SrRuO3 (SRO) in I4/mcm, under 3 GPa pressure by PBEsol+DMFT => largest lasting moment of a d shell in the paramagnet 1.174 μB, largest instantaneous moment of a d shell 1.834 μB, mass enhancement of the quasiparticles 2.522
Mg2CrTaN4 in P2/m by PBEsol+DMFT => largest lasting moment of a d shell in the paramagnet 2.796 μB, largest instantaneous moment of a d shell 3.034 μB
D022 niobium trialuminide by PBEsol+DMFT => largest lasting moment of a d shell in the paramagnet 0.054 μB, largest instantaneous moment of a d shell 1.700 μB, mass enhancement of the quasiparticles 1.087
Al6MoO12 in R-3 by PBEsol+DMFT => largest lasting moment of a d shell in the paramagnet 0.000 μB, largest instantaneous moment of a d shell 1.538 μB
TiTaCr in Imma by PBEsol+DMFT => largest lasting moment of a d shell in the paramagnet 0.194 μB, largest instantaneous moment of a d shell 2.002 μB, mass enhancement of the quasiparticles 1.161
Mn3Co4Al in Cmmm, Cmmm-type order, 33% pairs of dissimilar atoms by PBEsol+DMFT => largest lasting moment of a d shell in the paramagnet 3.231 μB, largest instantaneous moment of a d shell 3.463 μB
HfMnAg in I4mm by PBEsol+DMFT => largest lasting moment of a d shell in the paramagnet 2.727 μB, largest instantaneous moment of a d shell 3.095 μB
FeGaO4 in I41md by PBEsol+DMFT => largest lasting moment of a d shell in the paramagnet 2.848 μB, largest instantaneous moment of a d shell 3.116 μB
SrCuTeO6 in P312 by PBEsol+DMFT => largest lasting moment of a d shell in the paramagnet 0.282 μB, largest instantaneous moment of a d shell 0.987 μB, mass enhancement of the quasiparticles 1.293
MnCo2Al in Fm-3m, (110) plane strained biaxially by +0.8% by PBEsol+DMFT => largest lasting moment of a d shell in the paramagnet 3.202 μB, largest instantaneous moment of a d shell 3.433 μB
Nb3Se2 in I4/mmm by PBEsol+DMFT => largest lasting moment of a d shell in the paramagnet 0.067 μB, largest instantaneous moment of a d shell 1.717 μB, mass enhancement of the quasiparticles 1.096
Ca2V2N3 in C2/m, lattice fixed to that of Ca2Fe2N3 by PBEsol+DMFT => largest lasting moment of a d shell in the paramagnet 0.156 μB, largest instantaneous moment of a d shell 1.721 μB, mass enhancement of the quasiparticles 1.214
VIr3 in I4/mmm by PBEsol+DMFT => largest lasting moment of a d shell in the paramagnet 0.201 μB, largest instantaneous moment of a d shell 1.823 μB, mass enhancement of the quasiparticles 1.121
ZrV2N in Cmmm by PBEsol+DMFT => largest lasting moment of a d shell in the paramagnet 0.305 μB, largest instantaneous moment of a d shell 1.854 μB, mass enhancement of the quasiparticles 1.292
ScTi2NbO7 in Cmcm, lattice fixed to that of Lu2ScNbO7 by PBEsol+DMFT => largest lasting moment of a d shell in the paramagnet 0.956 μB, largest instantaneous moment of a d shell 1.336 μB
Ti6HfAl in P-6m2 by PBEsol+DMFT => largest lasting moment of a d shell in the paramagnet 0.164 μB, largest instantaneous moment of a d shell 1.674 μB, mass enhancement of the quasiparticles 1.198
HfVSeTe3 in Pm, on the lattice of HfNbSeTe3 by PBEsol+DMFT => largest lasting moment of a d shell in the paramagnet 1.523 μB, largest instantaneous moment of a d shell 2.295 μB, mass enhancement of the quasiparticles 2.688
Co2PdSi2 in P4/mbm by PBEsol+DMFT => largest lasting moment of a d shell in the paramagnet 0.102 μB, largest instantaneous moment of a d shell 1.327 μB, mass enhancement of the quasiparticles 1.283
Sr2CoH5 in I4mm, on the lattice of Sr2IrH5 by PBEsol+DMFT => largest lasting moment of a d shell in the paramagnet 0.136 μB, largest instantaneous moment of a d shell 1.228 μB
TaTiCoIn in P4mm, on the lattice of HfTiCoIn by PBEsol+DMFT => largest lasting moment of a d shell in the paramagnet 0.614 μB, largest instantaneous moment of a d shell 1.661 μB, mass enhancement of the quasiparticles 1.664
BaPbMnZn2As2O2 in I4mm by PBEsol+DMFT => largest lasting moment of a d shell in the paramagnet 4.665 μB, largest instantaneous moment of a d shell 4.697 μB
ZrTaV2O6 in R3 by PBEsol+DMFT => largest lasting moment of a d shell in the paramagnet 2.614 μB, largest instantaneous moment of a d shell 2.786 μB
MnN2Se2 in P-3m1, +3% biaxial strain in the (0001) plane, other dimensions held by PBEsol+DMFT => largest lasting moment of a d shell in the paramagnet 3.436 μB, largest instantaneous moment of a d shell 3.640 μB
HfMoCN in P3m1 by PBEsol+DMFT => largest lasting moment of a d shell in the paramagnet 0.180 μB, largest instantaneous moment of a d shell 1.706 μB, mass enhancement of the quasiparticles 1.108